First-principles data

Ag2SiSeTe2 in Cmc21 | PBE0 | computed smallest direct gap 2.094 eV
Bi2Mg7 in P-31m | PET-MAD-S 1.6 (machine-learned potential) | volume 24.4 Å³/atom
NiPdFe3Mn3 in Cmcm, at 4.5 GPa | r²SCAN | density of states within about 0.4 eV of the Fermi level 0.674 states/eV per atom | spin polarisation near the Fermi level -59.29 % | largest spin moment on one atom 3.541 μB
In4AgTa5 in P4/mmm, at 4 GPa | LDA | density of states within about 0.2 eV of the Fermi level 0.577 states/eV per atom
Sc5PSe4 in I4/m, at 4 GPa | r²SCAN | density of states within about 0.2 eV of the Fermi level 0.463 states/eV per atom
ordered Hf2Fe2CoRhAl0.5In1.5 in Fmm2 | HSE | volume 14.9 Å³/atom
ordered K2Na0.5Li0.5BP2 in Cm, at 2 GPa | HSE | computed band gap 2.54 eV
Ti3HfC3Si in R3m, uniaxial [0001] strain of +0.5% | HSE | computed band gap 0.00 eV
AuMgSb in F-43m, +1% biaxial strain parallel to (001) | TM | density of states within about 0.2 eV of the Fermi level 0.173 states/eV per atom | mean Fermi velocity 6.537 10⁵ m/s | energy relative to the unstrained cell 0.924 meV/atom | mean in-plane stress, positive in tension 0.725 GPa
Li2Pb2STeF2 in P4mm | r2SCAN+rVV10 | volume 19.6 Å³/atom
Pt4Ir3Mo in I4/mmm | r2SCAN-L | density of states within about 0.2 eV of the Fermi level 1.206 states/eV per atom
monoclinic Ga2S3 in Cc, +1.2% biaxial strain in the (001) plane | r²SCAN | computed band gap 2.31 eV [measured: unstrained Ga2S3 (Cc): band gap 3.4 eV]